Simulation summary

[HLE17] LaBr3 [R-3], on the lattice of YBr3 (remark: doubtful): directional harmonic mean hole mass ⟨1/m_h*⟩⁻¹ = 4.983 m_0